[DFT-LDA] wurtzite Al0.67Sc0.33N with Ti on 8.33% of the cation sites and C on 8.33% of the anion sites, stress-free, one quasi-random Al28Sc16Ti4C4N44 cell (remark: not checked against measurements): a = 3.296 Å, c-axis lattice constant = 4.825 Å
[a collision-limit estimate on ωB97M(2)//PBE0-D3(BJ)] gas-phase reaction PdCp2 → PdCp + Cp (remark: not checked against measurements; a ground state's spin is unsure; a structure keeps a stray imaginary mode): upper-bound log10 k(p→∞) at 200 °C, with k in s⁻¹ = -9.3, upper-bound log10 k(p→∞) at 300 °C, with k in s⁻¹ = -4.2, upper-bound log10 k(p→∞) at 400 °C, with k in s⁻¹ = -0.6
[RPBE//rev-vdW-DF2] the reaction MoCl4(g) + 4/3 SiH3CH3(g) → Mo(s) + 4/3 SiCl3CH3(g) + 2 H2(g) (remark: this method missed its lab check, putting depositions too far uphill): ΔE_elec of reaction = -2.35 eV, free energy change of the reaction at 200 °C, 1 bar of each gas = -2.65 eV, free energy change of the reaction at 300 °C, 1 bar of each gas = -2.71 eV, free energy change of the reaction at 400 °C, 1 bar of each gas = -2.76 eV
[r2SCAN+rVV10//rev-vdW-DF2] elementary step RuO₂* → RuO* + O* on O-covered Ru(0001) with 3.9 preadsorbed O atoms per nm², supercell area of 1.02 nm² (remark: this method puts whole depositions too far uphill; the layer rearranges into a higher form than its reference, and a lower one may exist): ΔE of reaction with adsorbates at infinite separation = 0.21 eV